Computed values

PBE0-D3(BJ) on r2SCAN+rVV10 geometries gives the reaction Hf-O + H2 → Hf-H + H-O of one molecule with one Hf-O bond in La₂Hf₂O₇ in the amorphous state (at one 1.98 Å bond picked for a low transition state, with the attacked Hf bonded to 6 O, and the leaving O to 1 Hf and 2 La at angles of 106° and 128° to the bond) (remark: a learned potential made the glass; the attacked bond doesn't fully break) a calculated HOMO–LUMO gap of the transition-state cell at Γ of 5.36 eV and a calculated zone-center band gap of the reacted supercell of 5.83 eV.
PBE0-D3(BJ) on r2SCAN+rVV10 geometries gives the reaction Si-O + H2O → Si-OH + H-O of one molecule with one Si-O bond in amorphous TiSi2O6 (at one 1.61 Å bond picked as typical, with the attacked Si bonded to 4 O, and the leaving O to 1 Si and 1 Ti at an angle of 139° to the bond) (remark: a learned potential made the glass; the attacked bond doesn't fully break) a calculated zone-center band gap of the reacted supercell of 5.80 eV.
PBE0-D3(BJ) on r2SCAN+rVV10 geometries gives the reaction Si-O + H2S → Si-SH + H-O of one molecule with one Si-O bond in amorphous SiO₂ containing one OH for every six silicon atoms (simulated as Si₃₆O₇₅H₆) (at one 1.61 Å bond picked as typical, with the attacked Si bonded to 4 O, and the leaving O to 2 Si at an angle of 150° to the bond) (remark: the glass is a bond-switching model) a calculated Eg (Γ point, unreacted cell without the molecule) of 8.26 eV, a calculated Eg (supercell, Γ, pre-reaction complex) of 6.10 eV, a calculated HOMO–LUMO gap of the transition-state cell at Γ of 5.86 eV and a calculated zone-center band gap of the reacted supercell of 6.59 eV.
PBE0-D3(BJ) on r2SCAN+rVV10 geometries gives the reaction Si-O + HBr → Si-Br + H-O of one molecule with one Si-O bond in amorphous Si4O5N2 (at one 1.64 Å bond picked for a low transition state and for a low product, with the attacked Si bonded to 3 O and 1 N, and the leaving O to 2 Si at an angle of 94° to the bond) (remark: a learned potential made the glass) a calculated Eg (Γ point, unreacted cell without the molecule) of 5.80 eV, a calculated Eg (supercell, Γ, pre-reaction complex) of 5.81 eV, a calculated HOMO–LUMO gap of the transition-state cell at Γ of 5.27 eV and a calculated zone-center band gap of the reacted supercell of 5.78 eV.
r2SCAN+rVV10 gives the reaction As-Se + HCl → As-Cl + H-Se of one molecule with one As-Se bond in amorphous As2Se3 (at one 2.42 Å bond picked as typical, with the attacked As bonded to 3 Se, and the leaving Se to 2 As at an angle of 100° to the bond) (remark: a learned potential made the glass) a calculated Eg (Γ point, unreacted cell without the molecule) of 1.53 eV, a calculated Eg (supercell, Γ, pre-reaction complex) of 1.51 eV and a calculated zone-center band gap of the reacted supercell of 1.46 eV.
r2SCAN+rVV10 gives the reaction In-O + HBr → In-Br + H-O of one molecule with one In-O bond in InGaZnO₄ in the amorphous state (at one 2.07 Å bond picked for a low product, with the attacked In bonded to 6 O, and the leaving O to 1 Ga and 2 In at angles of 98° and 159° to the bond) (remark: a learned potential made the glass; the molecule falls apart with no barrier) a calculated zone-center band gap of the reacted supercell of 1.54 eV.
PBE0-D3(BJ) on r2SCAN+rVV10 geometries gives the reaction Mg-O + NH3 → Mg-NH2 + H-O of one molecule with one Mg-O bond in MgSiO₃ in the amorphous state (at one 2.19 Å bond picked as typical, with the attacked Mg bonded to 6 O, and the leaving O to 1 Si and 3 Mg at angles of 90°, 90° and 99° to the bond) (remark: a learned potential made the glass; leaves out any barrier to the bond's final parting; a higher saddle may lie on the way) a calculated HOMO–LUMO gap of the transition-state cell at Γ of 5.59 eV.
r2SCAN+rVV10 predicts that the reaction Si-O + H2S → Si-SH + H-O of one molecule with one Si-O bond in organosilicate glass (SiCOH) with one methyl group to three Si (modelled as Si30C10O55H30) (at one 1.62 Å bond picked as typical, with the attacked Si bonded to 4 O, and the leaving O to 2 Si at an angle of 136° to the bond) (remark: the glass is a bond-switching model) has a calculated Eg (Γ point, unreacted cell without the molecule) of 6.20 eV, a calculated Eg (supercell, Γ, pre-reaction complex) of 4.99 eV and a calculated zone-center band gap of the reacted supercell of 4.82 eV.
PBE0-D3(BJ) on r2SCAN+rVV10 geometries gives the reaction Si-O + NH3 → Si-NH2 + H-O of one molecule with one Si-O bond in densified amorphous SiO₂ network (at one 1.61 Å bond picked as typical, with the attacked Si bonded to 4 O, and the leaving O to 2 Si at an angle of 148° to the bond) (remark: the glass is a bond-switching model; a higher saddle may lie on the way) a calculated HOMO–LUMO gap of the transition-state cell at Γ of 7.01 eV.
PBE0-D3(BJ) on r2SCAN+rVV10 geometries gives the reaction B-O + HCl → B-Cl + H-O of one molecule with one B-O bond in borosilicate glass with four B to 15 Si (modelled as Si30B8O72) (at one 1.37 Å bond picked for a low transition state, with the attacked B bonded to 3 O, and the leaving O to 1 B and 1 Si at an angle of 130° to the bond) (remark: the glass is a bond-switching model; the attacked bond doesn't fully break) a calculated HOMO–LUMO gap of the transition-state cell at Γ of 7.20 eV and a calculated zone-center band gap of the reacted supercell of 7.45 eV.
PBE0-D3(BJ) on r2SCAN+rVV10 geometries gives the reaction S-S + H2O → S-OH + H-S of one molecule with one S-S bond in GeS₂ in the amorphous state (at one 2.06 Å bond picked for a low transition state, with the attacked S bonded to 1 S and 1 Ge, and the leaving S to 1 S and 1 Ge at an angle of 100° to the bond) (remark: a learned potential made the glass) a calculated Eg (Γ point, unreacted cell without the molecule) of 2.79 eV, a calculated Eg (supercell, Γ, pre-reaction complex) of 2.81 eV and a calculated zone-center band gap of the reacted supercell of 2.82 eV.
r2SCAN+rVV10 predicts that the reaction Al-O + HF → Al-F + H-O of one molecule with one Al-O bond in LaAlO₃ in the amorphous state (at one 1.78 Å bond picked for a low transition state, with the attacked Al bonded to 4 O, and the leaving O to 3 Al and 1 La at angles of 91°, 92° and 175° to the bond) (remark: a learned potential made the glass) has a calculated Eg (Γ point, unreacted cell without the molecule) of 4.15 eV.
r2SCAN+rVV10 gives the reaction Ge-Ge + H2S → Ge-SH + H-Ge of one molecule with one Ge-Ge bond in GeSe in the amorphous state (at one 2.6 Å bond picked as typical, with the attacked Ge bonded to 3 Se and 1 Ge, and the leaving Ge to 2 Se and 1 Ge at angles of 94° and 103° to the bond) (remark: a learned potential made the glass; the attacked bond doesn't fully break) a calculated HOMO–LUMO gap of the transition-state cell at Γ of 0.95 eV and a calculated zone-center band gap of the reacted supercell of 0.83 eV.
PBE0-D3(BJ) on r2SCAN+rVV10 geometries gives the reaction Hf-O + H2S → Hf-SH + H-O of one molecule with one Hf-O bond in HfO₂ in the amorphous state (at one 2.12 Å bond picked for a low transition state, with the attacked Hf bonded to 7 O, and the leaving O to 3 Hf at angles of 103° and 141° to the bond) (remark: a learned potential made the glass; the attacked bond doesn't fully break) a calculated zone-center band gap of the reacted supercell of 5.59 eV.
PBE0-D3(BJ) on r2SCAN+rVV10 geometries gives the reaction Si-O + HCl → Si-Cl + H-O of one molecule with one Si-O bond in Hf₂Si₂O₅N₂ in the amorphous state (at one 1.61 Å bond picked for a low transition state, with the attacked Si bonded to 3 O and 1 N, and the leaving O to 2 Si at an angle of 176° to the bond) (remark: a learned potential made the glass) a calculated Eg (Γ point, unreacted cell without the molecule) of 4.96 eV and a calculated Eg (supercell, Γ, pre-reaction complex) of 4.98 eV.
PBE0-D3(BJ) on r2SCAN+rVV10 geometries predicts that the reaction Si-O + HF → Si-F + H-O of one molecule with one Si-O bond in Y₂Si₂O₇ in the amorphous state (at one 1.67 Å bond picked as typical, with the attacked Si bonded to 4 O, and the leaving O to 2 Si at an angle of 123° to the bond) (remark: a learned potential made the glass; the highest of 2 saddles; the H passes by way of another atom; a higher saddle may lie on the way) has a calculated HOMO–LUMO gap of the transition-state cell at Γ of 6.73 eV.
r2SCAN+rVV10 gives the reaction Al-O + H2 → Al-H + H-O of one molecule with one Al-O bond in Al₃O₃N in the amorphous state (at one 1.74 Å bond picked for a low transition state, with the attacked Al bonded to 3 O and 1 N, and the leaving O to 3 Al at angles of 117° and 126° to the bond) (remark: a learned potential made the glass) a calculated Eg (Γ point, unreacted cell without the molecule) of 3.90 eV and a calculated Eg (supercell, Γ, pre-reaction complex) of 3.99 eV.
PBE0-D3(BJ) on r2SCAN+rVV10 geometries gives the reaction Ta-N + HCl → Ta-Cl + H-N of one molecule with one Ta-N bond in Ta₃N₅ in the amorphous state (at one 1.94 Å bond picked for a low product, with the attacked Ta bonded to 5 N, and the leaving N to 3 Ta at angles of 100° and 102° to the bond) (remark: a learned potential made the glass; the molecule falls apart with no barrier; the attacked bond doesn't fully break) a calculated zone-center band gap of the reacted supercell of 3.04 eV.
PBE0-D3(BJ) on r2SCAN+rVV10 geometries predicts that the reaction In-O + CH3OH → In-OCH3 + H-O of one molecule with one In-O bond in amorphous In2O3 (at one 2.24 Å bond picked for a low transition state, with the attacked In bonded to 5 O, and the leaving O to 4 In at angles of 97°, 101° and 135° to the bond) (remark: a learned potential made the glass; the molecule falls apart with no barrier) has a calculated zone-center band gap of the reacted supercell of 2.90 eV.
PBE0-D3(BJ) on r2SCAN+rVV10 geometries gives the reaction La-O + HCl → La-Cl + H-O of one molecule with one La-O bond in La₂O₃ in the amorphous state (at one 2.33 Å bond picked for a low transition state, with the attacked La bonded to 5 O, and the leaving O to 3 La at angles of 104° and 141° to the bond) (remark: a learned potential made the glass) a calculated Eg (Γ point, unreacted cell without the molecule) of 5.41 eV.
PBE0-D3(BJ) on r2SCAN+rVV10 geometries predicts that the reaction Al-N + CH3OH → Al-OCH3 + H-N of one molecule with one Al-N bond in AlN in the amorphous state (at one 1.87 Å bond picked as typical, with the attacked Al bonded to 4 N, and the leaving N to 3 Al at angles of 110° and 114° to the bond) (remark: a learned potential made the glass; the molecule splits at another bond first; the attacked bond doesn't fully break) has a calculated zone-center band gap of the reacted supercell of 4.58 eV.
PBE0-D3(BJ) on r2SCAN+rVV10 geometries predicts that the reaction Si-O + HF → Si-F + H-O of one molecule with one Si-O bond in CaMgSi₂O₆ in the amorphous state (at one 1.91 Å bond picked for a low product, with the attacked Si bonded to 5 O, and the leaving O to 2 Si and 1 Mg at angles of 93° and 138° to the bond) (remark: a learned potential made the glass) has a calculated Eg (Γ point, unreacted cell without the molecule) of 6.59 eV.
PBE0-D3(BJ) on r2SCAN+rVV10 geometries gives the reaction Si-O + HF → Si-F + H-O of one molecule with one Si-O bond in La₂Si₂O₇ in the amorphous state (at one 1.66 Å bond picked as typical, with the attacked Si bonded to 4 O, and the leaving O to 2 Si at an angle of 118° to the bond) (remark: a learned potential made the glass; the attacked bond doesn't fully break) a calculated zone-center band gap of the reacted supercell of 6.90 eV.